Calculated properties

| Crystal | Space group | Method | Remark | Result |
|---|---|---|---|---|
| ordered Mg0.25Hg0.75O | Cmmm, no. 65 | r2SCAN+D3(BJ) | doubtful: it includes the strain energy of another functional's geometry | formation energy per atom -0.91 eV atom⁻¹ |
| CdHfN2 | P3m1 | r2SCAN meta-GGA | - | density ρ 9.708 g cm⁻³; mean NN distance 2.179 Å; a-axis length 3.311 Å; c-axis lattice parameter 5.745 Å; average Cd-site bond length (4 nearest neighbors) 2.299 Å |
| ordered FeSi0.25Ge0.75 | Im-3m, no. 229 | r2SCAN meta-GGA | - | calculated energy gap 0.00 eV |
| K2H2SSe | Pm, no. 6 | optB88-vdW | - | me* 0.37 m_0 |